Calculated properties

PBEsol on r2SCAN+rVV10 geometries run on Sc-for-Al and O-for-N co-substitution pair at the (213̄0) 180° domain wall of wurtzite-structure AlN, IDB* with kinks 2.5 u.c. apart, migration step = shift of the existing kinks, q = +1, r1 = (0.333, 0.667, 0), r2 = (-0.333, 0.333, 0) (fractional, nonpolar parent cell), A_wall = 82 Å² per defect (remark: not checked against measurements; uncorrected for its images' field, which can attract the wall) finished: overall activation energy for the domain wall to cross the defect, easier direction = 1.178 eV, overall migration barrier of the domain wall past the defect in the harder direction = 1.182 eV
r2SCAN meta-GGA run on amorphous indium gallium zinc oxide with an atomic ratio of In:Ga:Zn = 1:1:2, Zn atom (bonded to 4 O; to 5 O without the defect; 2.32 Å from the defect) at an O vacancy (charge +2; the missing O was bonded to 1 In and 3 Zn; nearest metals Zn at 2.0 Å, Zn at 2.0 Å, Zn at 2.3 Å, In at 2.4 Å and In at 3.3 Å) (remark: such values missed their lab check; a learned potential made the glass; includes a lasting rearrangement of the glass; the sign means little, as η is near 1) finished: ⁶⁷Zn NMR quadrupolar coupling parameter C_Q = -16.2 MHz, EFG asymmetry parameter η = 0.98
transition-state theory with Eckart tunneling on PW6B95-D3(BJ)//ωB97X-D3(BJ) run on the gas-phase ligand exchange VCl4 + Al(CH3)3 → V(CH3)Cl3 + Al(CH3)2Cl (remark: not checked against measurements; part of the path wasn't followed, so the barrier may be higher; overstated, as the saddle lies below the reactants) finished: log10(k∞/cm³ molecule⁻¹ s⁻¹) at 100 °C = -12.4, log10(k∞/cm³ molecule⁻¹ s⁻¹) at 200 °C = -13.0, log10(k∞/cm³ molecule⁻¹ s⁻¹) at 300 °C = -13.2, log10(k∞/cm³ molecule⁻¹ s⁻¹) at 400 °C = -13.4
LAK on r2SCAN geometries run on amorphous InGaZnO₄ quenched at 3 K/ps, O atom (bonded to 2 In and 2 Ga; 2.84 Å from the defect) at an O vacancy holding one H (charge -1; as H on metal; the missing O was bonded to 3 In; nearest metals In at 1.9 Å, In at 1.9 Å, In at 2.0 Å, Zn at 2.9 Å and Ga at 3.5 Å) (remark: such values missed their lab check; a learned potential made the glass; metals trap two of the electrons, and in HSE06 such forms are almost never as stable as charge +1; includes a lasting rearrangement of the glass) finished: ¹⁷O C_Q = -3.70 MHz
LDA on r2SCAN+rVV10 geometries run on substrate-free ZrO₂ film with a thickness of 8 cation layers, cut parallel to the (101) plane of the polar Pca21 crystal, polar axis: c, cell: 1x2 (74 Å²), adsorbates: OH⁻ (positive face) and H⁺ (negative face), pairs per cell: 3 (remark: not checked against measurements; includes the effect of the field from its faces' net charge) finished: slab energy in excess of the bulk crystal and free H₂O at 0 K, divided by the total area of both surfaces = 1.130 J/m2, E − E_ref (ref.: bulk monoclinic P21/c with isolated H₂O at 0 K) = 367.0 meV per cation, E_ads per charge pair put on the faces of the bare film by taking up H₂O (negative if favourable) = -2.755 eV
r2SCAN ΔSCF run on amorphous indium zinc oxide with an atomic In:Zn ratio of 1:5, hydroxyl's O at interstitial H (charge +1) (remark: a learned potential made the glass; without the cell's charged background, about 0.2 eV higher per unit of positive charge; most sites include a lasting rearrangement of the glass) finished: average O 1s binding energy shift of 8 sites with respect to the O average in the defect-free film = 1.77 eV, O 1s core-level binding energy shift relative to the O average in the defect-free film (minimum over 8 sites) = 1.30 eV, O 1s core-level binding energy shift relative to the O average in the defect-free film (maximum over 8 sites) = 2.48 eV
r2SCAN meta-GGA run on wurtzite-structure GaN with 50% of its cation sites occupied by In, σ = 0, monodomain, single SQS configuration, Ga₂₄In₂₄N₄₈ (remark: the same calculation in r2SCAN+rVV10 missed its lab check) finished: piezoelectric charge coefficient (d33) = 5.1 pm/V, piezoelectric charge coefficient (d31) = -2.5 pm/V, piezoelectric charge coefficient (d15) = -5.0 pm/V, d33,f (clamped film, along c) = 3.45 pm/V
DFT (PBEsol) run on ZrO₂:Ba (Pca2₁, 3.12% cation-site substitution, 1.56% of O sites vacant for charge balance), film orientation (111), +3% biaxial strain, Zr₃₁BaO₆₃ simulation cell, one quasi-random structure (remark: not checked against measurements) finished: ⟨ε^S⟩, static relative permittivity = 32.5, static relative permittivity εr along the film normal at constant strain = 31.2, one third of the trace of the optical dielectric tensor = 5.45, εa at fixed strain (static, long axis) = 24.9, low-frequency dielectric constant along [010], clamped cell = 34.2, static relative permittivity εr along the polar c-axis at constant strain = 38.5
scalar-relativistic PBE0 run on Cl–Pb pair (neutral atoms, isolated), zero of energy at infinitely separated atoms, lowest electronic state obtained (remark: not checked against measurements; lacks spin-orbit coupling, which matters here) finished: pair interaction energy at an interatomic distance of 1 Å = 166.6 eV, pair interaction energy at an interatomic distance of 1.1 Å = 110.3 eV, pair interaction energy at an interatomic distance of 1.2 Å = 73.71 eV, pair interaction energy at an interatomic distance of 1.3 Å = 49.03 eV, pair interaction energy at an interatomic distance of 1.4 Å = 32.04 eV, pair interaction energy at an interatomic distance of 1.5 Å = 20.27 eV
r2SCAN+rVV10 run on polar orthorhombic (Pca21) ZrO2 with La on 12.5% of the cation sites and Ta on 12.5% of the cation sites, stress-free, one quasi-random Zr24La4Ta4O64 cell, single domain, axis 1 the long one and 3 along the polarization as counted from fluorite (remark: not checked against measurements; the polar phase is strongly distorted; uncertain, as one strain is very soft) finished: piezoelectric charge coefficient (d31) = 0.7 pm/V, piezoelectric charge coefficient (d32) = -3.4 pm/V, piezoelectric charge coefficient (d15) = -54.1 pm/V, piezoelectric charge coefficient (d24) = 4.7 pm/V
B2GP-PLYP-D3(BJ)//ωB97X-D3(BJ) run on gaseous Bi(NMe2), name: (dimethylamido)bismuth (remark: not checked against measurements; a ground state's spin is unsure) finished: vertical IP = 7.07 eV, EA_vert = 0.85 eV, EA (adiabatic) = 1.02 eV
PBEsol ΔSCF on r2SCAN+rVV10 geometries run on Ir(111) slab with a p(2×2) array of O adatoms in threefold fcc positions (¼ monolayer), surface O atom (bonded to 2 Ir, and to B of the adsorbate; 0.3 Å above the adsorbate-free surface's top heavy atom) beside intact adsorbed BF3, surface coverage 0.98 nm⁻² (remark: its lab check passed, but had no case like this; a bond of the surface opens) finished: oxygen 1s electron binding energy below the Fermi level after calibration against a single experimental peak = 530.21 eV